[rev-vdW-DF2] the reaction Ru(dmbd)(CO)3* → Ru(CH3C(CH2)C(CH2)CH2)(CO)3* + H* on Ru(10-15), dmbd: 2,3-dimethylbutadiene (remark: it probably has a faster way to split): C-H distance in the transition state (breaking bond) = 1.47 Å, magnitude of the transition state's imaginary frequency (rigid slab) = 895 cm-1, net Bader charge on the adsorbate in the transition state = -1.27 e, zero-point correction to the forward barrier = -0.14 eV